Compound	Case	Theory	Remark	Result
rutile TiO2 with 1 Ti replaced by Gd and 1 interstitial hydrogen in a supercell of 16 formula units	most stable configuration found, fully relaxed cell, P1 symmetry, parent rutile axes a ≤ b, monodomain response at 0 K and fixed strain	DFT (LDA)	the same calculation in r2SCAN+rVV10 missed its lab check; the rutile cell can't hold a distortion that may lower it; seems to include a switch that may be irreversible; the cell is polar, so this may be a frozen ferroelectric's response; undoped rutile TiO2 comes out much too soft	effective dielectric constant along the c axis over a ±1 MV/cm field range 222; field-induced polarisation along c at 1 MV/cm, stiffer sense 14.73 μC/cm2; volumetric energy density stored at a c-axis bias of 1 MV/cm of the stiffer polarity 6.81 J/cm³; field-induced polarisation along c at 1 MV/cm, softer sense 24.32 μC/cm2; stored energy density at 1 MV/cm along c (softer field polarity) 11.04 J/cm³
bare Ge(100), with buckled dimers (p(2×2))	gain peak (mostly the symmetric C-H stretch of CH3 bonded to N) in the infrared difference spectrum (after less before, reacting groups only, field normal to the surface, 20 cm-1 line width) of the step SiMe3(NMe2) → SiMe3* + NMe2*, 1.3 nm² cell	r2SCAN+rVV10	the product may have lower forms	harmonic frequency 2927 1/cm